First-principles data

r2SCAN ΔSCF on r2SCAN+rVV10 geometries predicts that a surface O atom (bonded to 2 Hf, and to Al of the adsorbate; 0.7 Å below the adsorbate-free surface's top heavy atom) beside the adsorbed product of the step O-H* + AlMe3 → O-AlMe2* + CH4 on hydroxylated m-HfO$_2$($\bar{1}$11) with terminal and bridging OH coverages of 2.3 and 2.3 nm⁻² (adsorption density 0.76 nm⁻²) (remark: its lab check passed, but had no case like this; the product may have lower forms) has an O 1s BE (vs. E$_{vac}$ of the adsorbate-free surface, one-point calibration to experiment) of 535.17 eV, an O 1s binding energy shift relative to the substrate peak of -0.03 eV, an O 1s BE shift from the substrate line (initial-state part only) of -0.50 eV and a final-state contribution to the O 1s core-level shift relative to the substrate peak of 0.47 eV.